{"formula": "breakup of the free Ag(PF3)⁺ cation into a neutral Ag atom and the fragment ion PF3⁺", "xc": "ωB97M-V//ωB97X-D3(BJ)", "remark": "not checked against measurements", "energy of dissociation at 0 K [eV]": 5.15}
{"formula": "gas-phase dissociation SeH(OEt)⁺ → Se(OEt) + H⁺", "xc": "ωB97M-V//ωB97X-D3(BJ)", "remark": "not checked against measurements; the ion is at best metastable", "energy of dissociation at 0 K [eV]": 7.85}
{"formula": "the gas-phase dissociation AlOI⁺ → AlI + O⁺", "xc": "ωB97M-V//ωB97X-D3(BJ)", "remark": "not checked against measurements", "energy of dissociation at 0 K [eV]": 8.59}
{"formula": "gas-phase fragmentation of the PdBr anion to Br⁻ and neutral Pd", "xc": "ωB97M-V//ωB97X-D3(BJ)", "remark": "not checked against measurements", "energy of dissociation at 0 K [eV]": 1.10}
{"formula": "gas-phase dissociation TiMeF3⁻ → TiF3⁻ + CH3", "xc": "ωB97M-V//ωB97X-D3(BJ)", "remark": "not checked against measurements", "energy of dissociation at 0 K [eV]": 2.70}
{"formula": "gas-phase dissociation SiF3(dmp)⁺ (rearranged) → SiF3 + dmp⁺ (rearranged)", "case": "dmp: 3-dimethylaminopropyl", "xc": "ωB97M-V//ωB97X-D3(BJ)", "remark": "not checked against measurements", "energy of dissociation at 0 K [eV]": 1.52}
{"formula": "gas-phase dissociation 1-C4F8⁻ → CF2CFCF2 + CF3⁻", "case": "parent molecule: octafluoro-1-butene", "xc": "ωB97M-V//ωB97X-D3(BJ)", "remark": "not checked against measurements", "energy of dissociation at 0 K [eV]": 2.29}
{"formula": "loss of SiH3⁺ from gaseous Rh(SiH3)(CO)2⁺ to leave neutral Rh(CO)2", "xc": "ωB97M-V//ωB97X-D3(BJ)", "remark": "not checked against measurements", "energy of dissociation at 0 K [eV]": 3.17}
{"formula": "gas-phase dissociation c-C4HF7⁻ (much stretched) → C4HF6 (SMILES F[C]1C(F)C(F)(F)C1(F)F) + F⁻", "case": "parent molecule: heptafluorocyclobutane", "xc": "ωB97M-V//ωB97X-D3(BJ)", "remark": "not checked against measurements", "energy of dissociation at 0 K [eV]": 1.94}
{"formula": "dissociation of gaseous CFI⁺ into CF and I⁺", "xc": "ωB97M-V//ωB97X-D3(BJ)", "remark": "not checked against measurements", "energy of dissociation at 0 K [eV]": 2.85}
{"formula": "gas-phase dissociation SnMe(vinyl)⁻ → SnMe + C2H3⁻", "xc": "ωB97M-V//ωB97X-D3(BJ)", "remark": "not checked against measurements", "energy of dissociation at 0 K [eV]": 2.94}
{"formula": "gas-phase dissociation SnH2(vinyl)⁻ → SnH(vinyl) + H⁻", "xc": "ωB97M-V//ωB97X-D3(BJ)", "remark": "not checked against measurements", "energy of dissociation at 0 K [eV]": 3.03}